Simulation summary

Sn₄Al₂La₃ in C2/m / r2SCAN / DOS at the Fermi level (SOC included) 0.49 per eV per atom
ThLu₂S₃ in P-3m1 / r2SCAN / DOS at the Fermi level (SOC included) 0.43 per eV per atom
Mg3Pt2Sn2 in P63/mmc / r2SCAN / DOS at the Fermi level (SOC included) 0.29 per eV per atom
Os₂K₃P₃ in P2₁/m / r2SCAN / DOS at the Fermi level (SOC included) 0.59 per eV per atom / cohesive energy per atom with spin-orbit coupling (SOC) 4.00 eV atom⁻¹
SnCeRb₂Te₄ in P2/m / r²SCAN+rVV10 / DOS at the Fermi level (SOC included) 0.58 per eV per atom
Al₄AgIrSr₂ in Amm2 / r2SCAN / DOS at the Fermi level (SOC included) 0.46 per eV per atom
Sc4Pt3In in P4/mmm / r2SCAN / DOS at the Fermi level (SOC included) 0.52 per eV per atom
Sn₂Pt₂Sc in P2₁/m / r2SCAN / DOS at the Fermi level (SOC included) 0.37 per eV per atom
Pt₄Ca₂LiSi₃ in P-4m2 / r2SCAN / DOS at the Fermi level (SOC included) 0.52 per eV per atom / cohesive energy per atom with spin-orbit coupling (SOC) 5.02 eV atom⁻¹
Au₂CuTi₂ in C2/m / r2SCAN / DOS at the Fermi level (SOC included) 0.52 per eV per atom
In8Ga2Sn in C2/m / r2SCAN / DOS at the Fermi level (SOC included) 0.44 per eV per atom
Cu₄MgSb in F-43m / r2SCAN / DOS at the Fermi level (SOC included) 0.33 per eV per atom
ScIrZn in P-62m / r2SCAN / DOS at the Fermi level (SOC included) 0.60 per eV per atom / cohesive energy per atom with spin-orbit coupling (SOC) 4.67 eV atom⁻¹
CrPdAu2 in P4/mmm / r2SCAN / DOS at the Fermi level (SOC included) 0.42 per eV per atom
Al₄Ga₂AuLa in P4/mmm / r2SCAN / DOS at the Fermi level (SOC included) 0.22 per eV per atom
Zr2Cu3AuAl2 in P3m1 / r2SCAN / DOS at the Fermi level (SOC included) 0.39 per eV per atom